{"formula": "Ba₃NF₃", "sg": "P2₁/m", "case": "C atom occupying a N lattice site, reservoirs: phases into which the host would decompose", "xc": "r2SCAN with HSE06 band edges", "formation energy with Fermi level in mid gap [eV]": 4.32}
{"formula": "ordered Mg₀.₅Cd₀.₅Se", "sg": "P4̄m2", "case": "Cd-site vacancy, growth conditions most conducive to defect formation", "xc": "r2SCAN+rVV10 with HSE06 band edges", "formation energy with Fermi level at valence band top (charge +3) [eV]": 1.69, "formation energy with Fermi level at valence band top (charge +2) [eV]": 1.40, "formation energy with Fermi level at valence band top (charge 0) [eV]": 2.79, "formation energy with Fermi level at valence band top (charge -1) [eV]": 3.20, "formation energy with Fermi level at valence band top (charge -2) [eV]": 4.72}
{"formula": "thiospinel manganese thiochromite", "case": "(100) face, outermost layer a half-occupied layer of Mn, subsurface 2 S", "xc": "r2SCAN", "mean surface energy [J/m²]": 0.85, "filled surface states above valence top [eV]": 0.92, "mean tensile surface stress averaged over directions [N/m]": -0.4}
{"formula": "NiSi₂P₃", "sg": "Imm2", "case": "(031) face, outermost layer NiSi₂, subsurface 2 P", "xc": "r2SCAN", "work function [eV]": 5.34}
{"formula": "ordered Mg₀.₈Hg₀.₂S", "sg": "R3m", "case": "N atom occupying a S lattice site, Wyckoff site 3a, x = 0, y = 0, z = 0.15", "xc": "r2SCAN with HSE06 band edges", "remark": "further charges may be stable", "emission width at 300 K (electron capture at charge 0) [eV]": 0.48}
{"formula": "UV₂Al₂₀", "sg": "Fd3̄m", "case": "(110) face, outermost layer a half-occupied layer of VAl, subsurface 2 Al", "xc": "r2SCAN", "tensile surface stress averaged over directions [N/m]": 2.2}
{"formula": "Cu₂CdSnSe₃S", "sg": "Cm", "case": "Al atom occupying a Sn lattice site, growth conditions most conducive to defect formation", "xc": "r2SCAN with HSE06 band edges", "formation energy with Fermi level at valence band top (charge 0) [eV]": 1.12, "formation energy with Fermi level at valence band top (charge -1) [eV]": 1.16}
{"formula": "MgSn₅Te₆", "sg": "C2/m", "case": "(010) face, outermost layer Sn₂Te₂, subsurface MgSnTe₂, from the bulk band edges", "xc": "HSE06", "ionization potential [eV]": 4.50}
{"formula": "La₂MgZnSe₅", "sg": "Cmc2₁", "case": "(010) face, outermost layer Se, subsurface Mg, from the bulk band edges", "xc": "HSE06", "electron affinity [eV]": 4.11}
{"formula": "Sc₄C₃", "sg": "I4̄3d", "case": "electron self-trapping", "xc": "r2SCAN", "remark": "no self-trapped carrier was found", "trapping energy [eV]": 0.00}
{"formula": "C", "sg": "Fd-3m", "case": "interstitial F", "xc": "r2SCAN with HSE06 band edges", "unpaired electrons (charge +1)": 0.00, "unpaired electrons (charge 0)": 1}
{"formula": "ordered AgGaSe₁.₅S₀.₅", "sg": "C2", "case": "Ag-site vacancy, growth conditions most conducive to defect formation", "xc": "r2SCAN with HSE06 band edges", "formation energy with Fermi level at valence band top (charge 0) [eV]": 0.82, "formation energy with Fermi level at valence band top (charge -1) [eV]": 0.88}